Calculated properties

(001)-oriented monoclinic PdSiS₃ surface (space group C2/m, no. 12) / r2SCAN+rVV10 / ionization energy 6.21 eV
tetragonal Ca₄In₂O (space group I4₁/amd, no. 141) / r2SCAN / bulk modulus 49 GPa
scheelite-type PbWO₄ / r2SCANh / static dielectric constant 24.7; vs experiment: static permittivity 21.4 (ceramic, microwave frequency)
monoclinic LiGe₃As₃ (space group C2/m, no. 12) / r2SCAN+rVV10 / calculated band gap 1.27 eV
rhombohedral Cu₆TiGeTa₆O₂₂ (space group R3̄, no. 148) / r2SCAN+U / shear modulus 57 GPa / Young's modulus 158 GPa
hexagonal Sr₂AlRhO₆ (space group P6₃/mmc, no. 194) / r2SCAN / density 5.67 g/cm³ / energy above competing phases 22 meV/atom / cohesive energy 5.37 eV/atom / states at Fermi level 0.32 per eV per atom
(101)-oriented tetragonal LiVN₂ surface (space group I4̄2d, no. 122) / r2SCAN / surface energy 1.78 J/m²
LiAl3 (space group R-3m), spin-orbit: if heavy / isotropic Eliashberg theory in r2SCAN / superconducting temperature by isotropic Eliashberg theory in r2SCAN, with any correction for spin-orbit coupling 1.8 K